- interstitial H in amorphous In-Ga oxide (In:Ga = 1:2), charge -1, with H bonded to Ga at 1.52 Å, Ga at 1.89 Å, and 2.31 Å from the nearest O: r2SCAN (remark: a learned potential made the glass; this method's wavenumbers just missed their lab check) wavenumber of the stiffest harmonic H mode 2132 cm⁻¹, net charge on H by Bader partitioning -0.42 e
- Mg-Hf co-doped wurtzite AlN with 8.33% Mg and 8.33% Hf on the cation sites, (0001) thin film under +2% biaxial strain, one quasirandom Al40Mg4Hf4N48 supercell: HSE06 on r²SCAN+rVV10 geometries (remark: this method missed its lab check) calculated bandgap energy (counting any defect levels) 3.87 eV
- amorphous InGaZnO4, O atom (neighbours Zn at 1.94 Å (which has 4 O), In at 2.07 Å (6 O), In at 2.18 Å (6 O), In at 2.34 Å (6 O); 3.59 Å from the defect) at an O vacancy (charge +2; the missing O was bonded to 2 Ga and 1 Zn; nearest metals Zn at 1.9 Å, Ga at 2.1 Å, Ga at 2.7 Å, In at 3.6 Å and Ga at 3.8 Å): r2SCAN (remark: such values missed their lab check; a learned potential made the glass; includes a lasting rearrangement of the glass) ¹⁷O quadrupole coupling constant (C_Q) -2.42 MHz, quadrupolar asymmetry parameter ηQ 0.31
- the gas-phase ion-pair formation e⁻ + Se(SiH3)2 → Se(SiH3)⁻ + SiH3⁺ + e⁻: B2GP-PLYP-D3(BJ)//ωB97X-D3(BJ) (remark: not checked against measurements) minimum energy thermochemically required for the reaction at 0 K 8.69 eV
- diffusion of the Si self-interstitial along the coincidence interface of tetragonal WSi2(110) with Ti-terminated TiN(111), 4:9 supercell match, relative rotation 0.2°, with the strain (1.2% and 0.4%) applied to TiN: PBEsol (remark: the same calculation in r2SCAN missed its lab check; an idealized interface) E_seg relative to the same defect in bulk WSi2 (negative = bound) -3.05 eV
- Nb5Cu4Si4 (space group I4/m), after r2SCAN structural relaxation: PBEsol + Boltzmann transport with a constant mean free path (remark: the same calculation in r2SCAN missed its lab check) ordinary low-field Hall coefficient RH for B ∥ a at 295 K (negative for electrons) 0.949 ×10⁻¹⁰ m³/C, low-field ordinary Hall coeff. (295 K, B ∥ c, n-type negative) -8.10 ×10⁻¹⁰ m³/C, direction-averaged ordinary low-field Hall coefficient RH at 295 K (negative for electrons) -2.07 ×10⁻¹⁰ m³/C
- the reaction Al(CH3CH(CH2)CH3)3Br* → Al(CH3CH(CH2)CH3)3* + Br* on Al-terminated γ-TiAl(110): rev-vdW-DF2 (remark: this method missed its lab check; only an estimate, as no saddle converged) reaction barrier measured from the adsorbed reactant 0.38 eV
- gaseous SiMe2I, name: iododimethylsilicon: CCSD(T)//ωB97X-D3(BJ) (remark: not checked against measurements) IP_vert 7.59 eV, adiabatic ionisation energy 6.64 eV, vertical electron affinity 1.03 eV, adiabatic electron affinity Eea 1.86 eV, negative-ion vertical detachment energy 2.47 eV